Formula; Symmetry; Theory; ΔH_mix relative to BeCu2GeTe4 (I-4) and BeCu2GeSe4 (I-4) [meV atom⁻¹]
BeCu2GeTe2Se2; C2; OFR2; 22.83